Simulation summary

| compound | system | method | remark | transition-state energy referenced to the vapor-phase reactant [eV] |
|---|---|---|---|---|
| reaction Co(tmeda)Cl2* → Co(CH3N(CH2)CH2CH2N(CH3)CH3)Cl2* + H* on Si-terminated CoSi2(111) precovered with 5.4 CH3 per nm² | 1.49 nm² cell, tmeda: tetramethylethylenediamine | rev-vdW-DF2 | this method missed its lab check on clean surfaces' barriers; the surface itself rearranges; any barrier to entering the layer is left out | -0.70 |
| the reaction N2H4* → 2 NH2* on Mo(110) precovered with 2.7 N(CH3)2 per nm² | 1.12 nm² cell | optB88-vdW//rev-vdW-DF2 | the same calculation in rev-vdW-DF2 missed its lab check on clean surfaces' barriers; any barrier to entering the layer is left out | -1.23 |